Computed values

With mBEEF, we obtain for the (001) α-RhBi2 surface (d_slab = 9.3 Å) (remark: doubtful: it includes the strain energy of another functional's geometry) a surface energy of 0.72 J/m².

With HSEsol, we obtain for the (110) ZrAu2Al surface (Fm-3m) (d_slab = 4.6 Å) (remark: doubtful: it includes the strain energy of another functional's geometry) a surface energy of 1.48 J/m².

With HSE12+SOC, we obtain for the (11-20) Sc4InGeC2 surface (P-6m2) (d_slab = 8.2 Å) (remark: doubtful: it includes the strain energy of another functional's geometry) a surface energy of 1.59 J/m².

Calculations on the (10-10) surface of RhAl2 (P-62m) (6.1 Å film) with PET-OMat-S (machine-learned potential) yield a surface energy of 1.53 J/m².

With r2SCAN, we obtain for the (110) TaMn5Al4 surface (P4/mmm) (d_slab = 8.4 Å) a surface energy of 1.67 J/m².

Calculations on the (110) surface of LaYAgCu (F-43m) (10.2 Å film) with MS-PBEl (remark: doubtful: it includes the strain energy of another functional's geometry) yield a surface energy of 0.85 J/m².

With HSE06, we obtain for the (110) Ca3Pd4Bi2 surface (C2/m) (d_slab = 8.4 Å) (remark: doubtful: it includes the strain energy of another functional's geometry) a surface energy of 0.83 J/m².

With HSE06, we obtain for the (010) surface of MgTl2Cl4 (C2/m) (9.5 Å film) a surface energy of 0.13 J/m².

With MACE-MPA-0 (machine-learned potential), we obtain for the (010) Ru3CuAl8 surface (Immm) (d_slab = 12.5 Å) a surface energy of 1.46 J/m².

With PET-MAD-S 1.6 (machine-learned potential), we obtain for the (100) Sn5SSe4 surface (I4/mmm) (d_slab = 8.4 Å) a surface energy of 0.15 J/m².

Calculations on the (100) RbKMgH4 surface (I4mm) (d_slab = 10.1 Å) with PBEsol yield a surface energy of 0.37 J/m².

Calculations on the (100) Pd4Ag3Ga surface (I4/mmm) (d_slab = 10.4 Å) with HSEsol (remark: doubtful: it includes the strain energy of another functional's geometry) yield a surface energy of 1.29 J/m².

With WC, we obtain for the (10-11) alpha-rhombohedral elemental boron surface (d_slab = 8.0 Å) (remark: doubtful: it includes the strain energy of another functional's geometry) a surface energy of 2.51 J/m².

Calculations on the (100) surface of TiVAs (P4/nmm) (7.1 Å film) with r²SCAN+D3(BJ)+SOC yield a surface energy of 2.54 J/m².

With vdW-DF-cx, we obtain for the (010) surface of ScBi2S4Cl (C2/m) (5.9 Å film) (remark: doubtful: it includes the strain energy of another functional's geometry) a surface energy of 0.97 J/m².

With r2SCAN, we obtain for the (100) FePd2Cu surface (I4/mmm) (d_slab = 9.7 Å) a surface energy of 1.88 J/m².

Calculations on the (11-20) TlO3Cl surface (R3m) (d_slab = 11.9 Å) with GAM (remark: doubtful: it includes the strain energy of another functional's geometry) yield a surface energy of 0.11 J/m².

With r2SCAN, we obtain for the (001) surface of VOF (P41212) (6.1 Å film) a surface energy of 1.42 J/m².

Calculations on the (100) Zr8Cu surface (I4/mmm) (d_slab = 14.2 Å) with PBEsol yield a surface energy of 1.89 J/m².

Calculations on the (001) CsHg2InSe4 surface (I222) (d_slab = 13.8 Å) with WC (remark: doubtful: it includes the strain energy of another functional's geometry) yield a surface energy of 0.14 J/m².

Calculations on the (010) TaNbAsP surface (Cm) (d_slab = 8.4 Å) with r2SCAN yield a surface energy of 2.60 J/m².

With PBEsol, we obtain for the (010) BaIrO5 surface (P-1) (d_slab = 11.6 Å) a surface energy of 0.37 J/m².

With HSE06, we obtain for the (11-20) surface of Sn2Si7C (R3m) (7.7 Å film) (remark: doubtful: it includes the strain energy of another functional's geometry) a surface energy of 1.33 J/m².

Calculations on the (100) Sr3BiS4 surface (I4/mmm) (d_slab = 6.0 Å) with MACE-MPA-0 (machine-learned potential) yield a surface energy of 0.25 J/m².